First-principles data

Formula & System & Method & Remark & Result \\
\hline
(0001) surface of β-Si3N4 with 6.0 NH2 nm⁻² and 6.0 NH nm⁻² & etch step (*N)2TiF2 + HF(g) + H2O(g) → (*N)TiF3 + *NH + H2O(g) (HF breaking the Ti-N back bond, with H2O as the proton's relay; once the site has reacted with 1 HF; Ti in place of the reacting Si atom; the site also has a dative bond to *NH2), 1.50 nm² cell & ωB97M-V//r²SCAN+rVV10 & not checked against measurements; a better way to the gas may need less & energy change on desorption of the gaseous product 0.50 eV \\
F-terminated α-quartz SiO2(0001) (9.7 F/nm²) & etch step (*O)SiF3 + ClF3(g) → *OClF2 + SiF4(g) (ClF3 breaking the last Si-O back bond; once the site has reacted with 1 HF), 1.44 nm² cell & r²SCAN+rVV10 & not checked against measurements; a better way to the gas may need less & E_des of the gaseous product 0.37 eV \\